Computed values

BaPbSO6 (F-43m) by PBEsol => density of states within about 0.2 eV of the Fermi energy 1.255 states/eV per atom
Heusler TiRu2Al (Fm-3m), (110) surface, 4.3 Å film by optB88-vdW => density of states within about 0.2 eV of the Fermi energy 1.095 states/eV per atom
hafnium germanide (Hf₃Ge₂) (P4/mbm), (1 0 0) surface, 3.6 Å film by MS2 => density of states within about 0.2 eV of the Fermi energy 1.357 states/eV per atom
indium antimonide (InSb) (Imm2), (1 0 0) surface, 14.0 Å film by PBEsol (remark: doubtful) => density of states within about 0.2 eV of the Fermi energy 0.444 states/eV per atom
hafnium tantalum niobium carbide (HfTaNbC₃) (Imm2), (0 1 0) surface, 9.0 Å film by PBEsol => density of states within about 0.2 eV of the Fermi energy 0.225 states/eV per atom
HfTe2 (P-3m1), sheet, 2 layers by revPBE => density of states within about 0.2 eV of the Fermi energy 0.270 states/eV per atom
heazlewoodite (Ni₃S₂), (0001) surface, 7.0 Å film by r2SCAN => density of states within about 0.2 eV of the Fermi energy 0.977 states/eV per atom
titanium tantalum carbide (TiTaC₂) (R3̄m) by PBE => density of states within about 0.2 eV of the Fermi energy 0.296 states/eV per atom, average Fermi velocity 6.791 10⁵ m/s
Ag₂CuSn intermetallic (P2₁/m), (0 1 0) surface, 6.8 Å film by LDA (remark: doubtful: the k-mesh, or the interpolation on it, may be too coarse) => density of states within about 0.2 eV of the Fermi energy 0.366 states/eV per atom
tantalum molybdenum selenide (TaMoSe₄) (C2/m), sheet, 2 layers by r2SCAN => density of states within about 0.2 eV of the Fermi energy 0.538 states/eV per atom
NiPd intermetallic (R3̄m) by PW91 => density of states within about 0.2 eV of the Fermi energy 1.624 states/eV per atom, average Fermi velocity 2.771 10⁵ m/s, spin polarization P close to the Fermi level -79.88 %, maximum atom-resolved spin moment 0.824 Bohr magnetons
HfZrCN (R3m) by PBE => density of states within about 0.2 eV of the Fermi energy 0.247 states/eV per atom, average Fermi velocity 8.385 10⁵ m/s